[PBEsol on r²SCAN+rVV10 geometries] free-standing ZrO2 slab (parent phase: monoclinic P21/c, orientation: (-111), cation layers: 6), clean film with 1 Ba on the Zr sublattice and 1 O vacancy per cell (A = 44 Å²), Ba in the center layers (remark: not checked against measurements): solution energy (taking up rock-salt BaO and giving off monoclinic ZrO2) = 1.607 eV per Ba, magnitude of the change on doping in the vacuum-level step = 0.22 eV